First-principles data

Within GLLB-SC, Pb2Se2SnTe (I4mm) (-1.5% uniaxial strain along [100]) is found to have a theoretical smallest direct gap of 0.397 eV.